HoIn$_{3}$ (Pm$\bar{3}$m, #221) / DFT-PBEsol / constant-volume pressure rise per kelvin at room temperature from DFT-PBEsol: 3.35 MPa/K / abs((∂p/∂T)_V) (PBEsol, 300 K): 3.35 MPa/K
AsHgRb (P6$_{3}$/mmc, #194) / DFT-PBEsol / constant-volume pressure rise per kelvin at room temperature from DFT-PBEsol: 1.76 MPa/K / adiabatic compression heating coefficient at room temperature calculated with PBEsol: 16.8 K/GPa
CaScTcH6 (F-43m) / DFT-PBEsol / constant-volume pressure rise per kelvin at room temperature from DFT-PBEsol: 5.71 MPa/K
Th3GeC (Cmcm) / DFT-PBEsol / constant-volume pressure rise per kelvin at room temperature from DFT-PBEsol: 2.20 MPa/K / abs((∂p/∂T)_V) (PBEsol, 300 K): 2.20 MPa/K
AlB2-type B$_{2}$Sc (P6/mmm, #191) / DFT-PBEsol / constant-volume pressure rise per kelvin at room temperature from DFT-PBEsol: 3.41 MPa/K
CsCl-type HgHo / DFT-PBEsol / constant-volume pressure rise per kelvin at room temperature from DFT-PBEsol: 2.94 MPa/K / abs((∂p/∂T)_V) (PBEsol, 300 K): 2.94 MPa/K
OZr$_{3}$ (P$\bar{3}$1m, #162) / DFT-PBEsol / constant-volume pressure rise per kelvin at room temperature from DFT-PBEsol: 3.07 MPa/K / abs((∂p/∂T)_V) (PBEsol, 300 K): 3.07 MPa/K
LaSi$_{3}$Tc (I4mm, #107) / DFT-PBEsol / constant-volume pressure rise per kelvin at room temperature from DFT-PBEsol: 2.85 MPa/K
EuNbN2 (R-3m) / DFT-PBEsol / constant-volume pressure rise per kelvin at room temperature from DFT-PBEsol: 5.41 MPa/K
Bi$_{2}$InNa (P4/mmm, #123) / DFT-PBEsol / constant-volume pressure rise per kelvin at room temperature from DFT-PBEsol: 3.13 MPa/K / adiabatic compression heating coefficient at room temperature calculated with PBEsol: 16.0 K/GPa
CaC2-type C$_{2}$La / DFT-PBEsol / constant-volume pressure rise per kelvin at room temperature from DFT-PBEsol: 2.67 MPa/K
B$_{2}$PrRe$_{2}$ (Fddd, #70) / DFT-PBEsol / constant-volume pressure rise per kelvin at room temperature from DFT-PBEsol: 2.90 MPa/K / magnitude of the PBEsol mean coefficient of linear thermal expansion α$_{L}$ at room temperature: 5.0 ppm/K
AgHf$_{4}$N$_{3}$ (R$\bar{3}$m, #166) / DFT-PBEsol / constant-volume pressure rise per kelvin at room temperature from DFT-PBEsol: 4.29 MPa/K
InMg$_{2}$Pd$_{2}$ (P4/mbm, #127) / DFT-PBEsol / constant-volume pressure rise per kelvin at room temperature from DFT-PBEsol: 3.95 MPa/K
MgHfN2 (R-3m) / DFT-PBEsol / constant-volume pressure rise per kelvin at room temperature from DFT-PBEsol: 5.05 MPa/K